First-principles data

Crystal	Space group	Functional	Isotropic shear modulus μ (Hill approximation) [GPa]	Modulus of elasticity (Hill average) [GPa]	C11 [GPa]	C12 [GPa]	C13 [GPa]
SrAs2O6	P-31m	vdW-DF	52.80	134.6	228.8	86.82	46.46